Formula; Space group; Functional; Result
BiN2F5; Immm; mBJ; calculated VBM–CBM gap 4.3 eV
Sr2MgN6C6O6; R-3; PBEsol; "lowest Γ-point phonon frequency excluding acoustic modes (imaginary reported as negative) 105.5 cm^-1; ε_∞ (isotropic average) 3.468; directionally averaged long-wavelength refractive index 1.862; birefringence n_∥ − n_⊥ relative to the optic axis -0.327"